Compound  Space group  System  measured  Theory  Remark  Result
TiSiC₂  No. 156  -  -  PBE  -  m_e* 0.92 mₑ
Fe₅ZnO₈  No. 216  -  -  PBEsol  -  V/N 10.3 Å³ per atom
Al₂PAs  No. 160  -  -  HSE06@PBE  -  theoretical bandgap 2.05 eV
HfSnS₂Se₂  No. 156  -  -  PET-MAD-S 1.6+D3(BJ) (machine-learned potential)  -  V/N 24.4 Å³ per atom
WMoGe₂Si₂  No. 8  biaxially strained by -1% in the (001) plane  -  PET-OMat-S (machine-learned potential)  -  V/N 14.3 Å³ per atom
MgNa₂SnSe₄  No. 12  -  -  PBEsol  -  theoretical bandgap 0.25 eV
beta-GaS  P63/mmc  -  highest zone-centre phonon 360.6 cm⁻¹ (β, single crystal, 298 K, A1g, highest Raman-active mode, Raman scattering)  vdW-DF-C09  without LO-TO splitting  highest phonon wavenumber at q = 0 (without LO–TO splitting) 363 cm-1
antifluorite Mg2Sn  Fm-3m  -  -  LDA  doubtful  DOS near E_F (about ±0.2 eV) 0.074 states/eV per atom